DFT results

Crystal	Functional	Shortest Si-Mo distance (adsorbate Si, surface Mo) [angstrom]	d(F–Si) in the adsorbate [angstrom]
SiF2 on the Mo/Si-terminated (110) surface of tetragonal MoSi2	rev-vdW-DF2	2.37	1.61